Computed values

At the rev-vdW-DF2 level, SI2 (space group P42/mnm) (on the lattice of SeI2) shows a C13 of 0.75 GPa, a C33 of 47.12 GPa, a C44 of 0.79 GPa and a Poisson's ratio ν_H in the Hill approximation of 0.280. At the DFT-PBEsol level, Ag1 N1 Na2 (space group P4/mmm) shows a C13 of 12.61 GPa, a C33 of 189.7 GPa, a C44 of 7.57 GPa, a Poisson's ratio ν_H in the Hill approximation of 0.296, an isotropic aggregate V_P of 4.460 km s⁻¹ and a polycrystalline shear wave velocity of 2.400 km s⁻¹. At the DFT-PBEsol level, Cu1 In1 Pb2 (space group P4/mmm) (on the lattice of Pt2CuIn) shows a C13 of 354.3 GPa, a C33 of 394.5 GPa, a C44 of 104.2 GPa, a directionally averaged bare plasma frequency of 11.22 eV, a ħω_p,ab of 11.32 eV and a c-axis Drude plasma frequency of 11.04 eV. At the PBEsol+U level, Cd1 Mg3 Se6 Zn2 (space group P31m) shows a C13 of 36.54 GPa, a C33 of 86.96 GPa, a C44 of 14.77 GPa, a Poisson's ratio ν_H in the Hill approximation of 0.351, an isotropic aggregate V_P of 4.198 km s⁻¹ and a polycrystalline shear wave velocity of 2.013 km s⁻¹. According to DFT (LDA), ordered TlCl0.5Br0.5 (space group P4/mmm) has a C13 of 25.72 GPa, a C33 of 53.15 GPa, a C44 of 13.13 GPa, a Poisson's ratio ν_H in the Hill approximation of 0.329, an isotropic aggregate V_P of 2.574 km s⁻¹ and a polycrystalline shear wave velocity of 1.299 km s⁻¹. According to rev-vdW-DF2, Hg1 S2 Sn1 (space group R3m) has a C13 of 21.67 GPa, a C33 of 96.33 GPa, a C44 of 4.57 GPa and a Poisson's ratio ν_H in the Hill approximation of 0.392. According to DFT-PBE, Cu1 O2 Zn1 (space group P3m1) has a C13 of 93.12 GPa, a C33 of 194.9 GPa, a C44 of 24.94 GPa, a Poisson's ratio ν_H in the Hill approximation of 0.385, an isotropic aggregate V_P of 5.543 km s⁻¹ and a polycrystalline shear wave velocity of 2.397 km s⁻¹. According to BLYP, Cs2 Hg1 O6 S2 (space group R-3m) has a C13 of 23.93 GPa, a C33 of 42.43 GPa, a C44 of 11.32 GPa, a Poisson's ratio ν_H in the Hill approximation of 0.368, an isotropic aggregate V_P of 3.327 km s⁻¹ and a polycrystalline shear wave velocity of 1.519 km s⁻¹.